DFT results

tetragonal Sn2AlGaMn2 (No. 99), Sn_Ga⁰ center, 24-atom cell; r2SCAN meta-GGA (remark: doubtful: two programs disagree under PBEsol); net spin moment of the cell: 25.54 μB
Ga2TeS, atomically thin sheet; HSE06 hybrid DFT; calculated band gap: 1.83 eV
(111) Ge surface, 16.6 Å film, hydrogen-capped; GGA-PBE; electron affinity: 4.24 eV
rhombohedral BiSnSbTe4 (No. 160), atomically thin sheet, 1 layer; GGA-PBE (remark: doubtful); ionization potential: 4.99 eV
TaWS3Te (P3m1), neutral W vacancy, 24-atom cell; rev-vdW-DF2; mean outward shift of the defect site's first shell of neighbours: -0.011 Å; largest shift of a host atom: 0.296 Å
monoclinic AlIn3Sc2N6 (No. 6), Vac_N⁰ center (next to 2 Al, 3 In and 1 Sc), 24-atom cell; r2SCAN meta-GGA; calculated widest gap near the Fermi level: 1.117 eV; calculated gap between filled and empty levels: 0.000 eV
(11-20) hexagonal VHfN2 surface (No. 187), 8.9 Å film; r2SCAN meta-GGA (remark: doubtful); work function: 2.66 eV
orthorhombic SnTiPb2O6 (No. 38), Vac_O⁰ center (site 5 of 5), 30-atom cell; GGA-PBEsol; mean outward shift of the defect site's first shell of neighbours: -0.341 Å; largest shift of a host atom: 0.654 Å